## trigonal CaAl2Ge2O8 [No. 147]
DFT-HSE06 results
theoretical energy gap: 5.68 eV

## orthorhombic KZnScTe3 [No. 63]
DFT-HSE06 results
theoretical minimum direct band gap: 1.72 eV